DFT results

Ta8RuAlC6 in P-6m2, Sc substituting for Ta (site 2 of 4), 12.5% Sc
functional: LDA
density of electronic states g(E) within roughly 0.4 eV on either side of the Fermi level: 0.373 states/eV per atom

Sn12GeSiO16 in P3m1, neutral Sn vacancy (site 1 of 4), 30-atom cell
functional: PBEsol
computed widest gap in the density of states around EF: 1.327 eV
computed energy gap between occupied and unoccupied states: 0.000 eV